First-principles data

| Crystal | Symmetry | Theory | Band gap Eg neglecting spin-orbit coupling (r2SCAN) [eV] |
|---|---|---|---|
| CaCs₂O₇V₂ | P2₁/c | r²SCAN | 3.86 |